Calculated properties

gaseous Cu(hfac)2(OH2), hfac: hexafluoroacetylacetonato / PBE0-D3(BJ) / shortest Cu-O bond length (center to ligand): 1.925 Å / maximum Cu-O distance between the central atom and its ligands: 2.363 Å / IAO net atomic charge on the central copper atom: 1.32 e / central-atom Cu charge from Bader charge analysis: 1.31 e
gaseous Cu(mmp), mmp: 1-methoxy-2-methyl-2-propoxo / PBE0-D3(BJ) / shortest Cu-O bond length (center to ligand): 1.822 Å / maximum Cu-O distance between the central atom and its ligands: 2.271 Å / IAO net atomic charge on the central copper atom: 0.64 e / central-atom Cu charge from Bader charge analysis: 0.61 e
gaseous Cu(dmap)2⁻, singlet, rearranged, anion of: bis(1-dimethylamino-2-propoxo)copper / ωB97X-D3(BJ) / minimum Cu-O distance: 1.850 Å / minimum Cu-N distance: 3.054 Å